Simulation summary

According to PBE+D3(BJ), a sheet of PbTiBr6 (R3) (2 layers) has an average nearest-neighbor distance ⟨dNN⟩ of 2.585 Å, a vertical distance between the top and bottom atoms of 8.946 Å and a mean interlayer spacing ⟨d⟩ of 5.927 Å.

At the LDA level, a sheet of alpha-germanium(II) selenide (4-layer-thick film) shows a conduction-band effective mass of 0.17 m_e.

At the WC level, Ge substituting for Si in Be4NiSi (F-43m) (1 in 8) (remark: doubtful: it includes the strain energy of another functional's geometry) shows a ΔE_sub of 0.59 eV.

According to r2SCAN, a Mg5ZnO6(010) slab (Cmmm, orthorhombic) (12.7 Å thin film) has an electron affinity (EA) of 1.46 eV.

According to PBE, Na2Ga2Se3 (C2/m, monoclinic) has a lattice constant a of 6.962 Å, a b-axis length of 12.06 Å and a c-axis length of 8.730 Å.

At the PBE level, a neutral Sn vacancy (site 1 of 2) in MgZnSn2O6 (R3) (40-atom cell, from the pure elements) shows a defect formation enthalpy ΔHf of 9.55 eV.

According to PBEsol, FePdSi4 (R-3m, rhombohedral) has a lattice constant a of 3.772 Å, a c-axis length of 20.70 Å, a theoretical density of 5.366 g/cm^3, an average nearest-neighbor distance ⟨dNN⟩ of 2.313 Å and a shortest interatomic contact of 2.248 Å.

At the MACE-MPA-0 (machine-learned potential) level, a BaCaZr2O6(100) slab (Imm2, orthorhombic) (8.8 Å thin film) shows a surface energy γ of 1.04 J/m2.

According to SevenNet-0 (machine-learned potential), Rb2HfI2Cl4 (I4/mmm) has a heat of formation of -1.84 eV/atom.

According to PBE+D3(BJ), a sheet of epsilon-gallium monotelluride (3-layer-thick film) has a cleaving energy of 0.32 J/m2.

At the PBE0 level, InGaAlP3 (Cm, monoclinic) shows a theoretical widest gap in the density of states around EF of 3.219 eV and a theoretical energy separation between the highest filled and lowest empty states of 3.219 eV.

According to revPBE+D3(BJ), rock salt magnesium monoxide has a longitudinal wave velocity of the polycrystalline aggregate of 9.739 km/s, a S-wave velocity of the polycrystalline material of 6.191 km/s and a Debye temperature (elastic) of 959.6 K. Measurements on MgO (Fm-3m) find a longitudinal speed of sound of 9.692 km/s (periclase, 298 K, isotropic average from single crystal, ultrasonic interferometry), a transverse speed of sound of 6.014 km/s (rock salt, 300 K, Hill average of single-crystal constants, ultrasonic pulse) and a Debye temperature of 946 K (limit as T approaches 0 K).

According to PBE, an orthorhombic nickel monogermanide(100) slab (8.1 Å thin film) has a workfunction of 4.61 eV.

According to WC, ScAl2GaO6 (R3, rhombohedral) has a conduction-band effective mass of 0.43 m_e.

At the PBEsol level, a Ga2AsSb(11-20) slab (R3m, rhombohedral) (6.3 Å thin film) shows an average nearest-neighbor distance ⟨dNN⟩ of 2.519 Å, a slab thickness between the outermost nuclei of 4.913 Å and a shortest interatomic contact of 2.429 Å.

At the PBE level, fluorite-type Al2Cu (Fm-3m) shows an electronic DOS in a window of about ±0.4 eV centered on the Fermi energy of 0.288 states/eV per atom.

According to MACE-MPA-0 (machine-learned potential), an In2GaP3(11-20) slab (P3m1, trigonal) (6.1 Å thin film) has a surface energy γ of 0.57 J/m2.

At the PBEsol level, a MoSi2-type Au2Al(001) slab (4.4 Å thin film) shows a surface energy γ of 1.33 J/m2.

At the MACE-MPA-0 (machine-learned potential) level, a neutral indium monovacancy (VIn) in stannite-type CuZn2InSe4 (vs. pure elements, 32 atoms/cell) shows a defect formation enthalpy ΔHf of 2.72 eV.

At the PBEsol level, indium replacing tin (InSn) (next to 6 Te) in Sn2GeSeTe2 (P3m1, trigonal) (site fraction 1/8) shows a lattice constant a of 4.250 Å, a c-axis length of 10.60 Å, a ⟨d⟩ from the doped site to its 6 NNs of 3.127 Å and a volume change per atom of -1.065 %.

According to HSE06, the (11-20) surface of CdHgZn3S5 (R3m) (5.9 Å film) has an electron affinity (EA) of 3.71 eV.

According to PBEsol, phosphorus replacing oxygen (PO) (site 1 of 4) in GeSi3O8 (P2/m, monoclinic) (12.5% P doping) has a ⟨d⟩ from the doped site to its 3 NNs of 2.398 Å and a volume change per atom of 37.10 %.

According to MACE-MPA-0 (machine-learned potential), a neutral zirconium-on-hafnium antisite defect (ZrHf) in hafnium zirconate (Pmn21, orthorhombic) (vs. pure elements, 24 atoms/cell) has a defect formation enthalpy ΔHf of 0.68 eV.

At the WC level, InAlNSb (P3m1) (remark: doubtful) shows a mean magnitude of the group velocity on the Fermi surface of 4.437 10⁵ m/s.

At the PBE level, a dititanium carbide(11-20) slab (R-3m, rhombohedral) (7.7 Å thin film) shows an electronic DOS in a window of about ±0.2 eV centered on the Fermi energy of 1.053 states/eV per atom.

At the r2SCAN level, a HfZrNbN3(11-20) slab (P3m1, trigonal) (9.6 Å thin film) shows a theoretical bandgap of 0.00 eV.

According to r2SCAN, a C40 niobium disilicide(0001) slab (P6422, hexagonal) (11.0 Å thin film) has a workfunction of 4.05 eV. In the lab, NbSi2 (P6222) shows a work function of 4.2 eV.

According to PBEsol, a neutral P vacancy in GaP (R-3m) (under +0.75% of biaxial strain in the (0001) plane, 28-atom cell) has a theoretical widest gap in the density of states around EF of 0.559 eV and a theoretical energy separation between the highest filled and lowest empty states of 0.000 eV. As measured, undoped GaP (F-43m) has a band gap of 2.27 eV.

According to optB88-vdW, a sheet of Pb8Se5S3 has a theoretical bandgap of 1.51 eV.

At the PBEsol level, a niobium digermanide(001) slab (I4/mmm, tetragonal) (4.2 Å thin film) shows a surface energy γ of 1.46 J/m2.

According to PBE, a neutral Hf vacancy in CaMg4Hf (P-6m2) (36-atom cell, from the pure elements) has a defect formation enthalpy ΔHf of 0.52 eV.

According to LDA, a WC-type molybdenum mononitride(11-20) slab (P-6m2, hexagonal) (8.6 Å thin film) has a theoretical bandgap of 0.00 eV. Experimentally, bulk MoN (phase not stated) has a band gap of 0 eV (a metal, no gap).